Computed values

formula	symmetry	theory	remark	result
CuAlO₂	P4mm	PBEsol	doubtful	density of states within about 0.2 eV of the Fermi level 0.323 states/eV per atom
LiAu2	P-3m1	optB88-vdW	-	density of states within about 0.2 eV of the Fermi level 0.259 states/eV per atom; mean Fermi velocity 11.95 10⁵ m/s; shear modulus (Hill average) 22.62 GPa; Young's modulus (Hill average) 62.86 GPa; elastic constant C11 160.8 GPa; elastic constant C12 112.9 GPa